MS-PBEl run on Pt2CuGa (space group I4/mmm), (100) surface, 4.0 Å film finished: E_vac − EF = 4.96 eV
hybrid DFT (HSE06) run on Nb4Rh (space group No. 166), (10-11)-oriented surface, film thickness 11.4 Å (remark: doubtful: it includes the strain energy of another functional's geometry) finished: surface energy per unit area = 2.80 J/m2
DFT (PBEsol) run on La3Sc2Ge3 (space group No. 193), Lu at the Sc position, 1 of 8 replaced finished: average DOS within approximately ±0.4 eV of the Fermi level = 1.048 states/eV per atom
DFT (LDA) run on Hf2Au8Zn (space group No. 12), neutral Zn self-interstitial, 33-atom simulation cell, with respect to the elemental phases (remark: doubtful: it includes the strain energy of another functional's geometry) finished: ΔEf = -0.44 eV